FeCo3B2 (Fmm2) by PBEsol (remark: doubtful: the cell and its end members may not have kept one structure) → energy of mixing from Fe2B and Co2B in the I4/mcm structure 2.706 meV/atom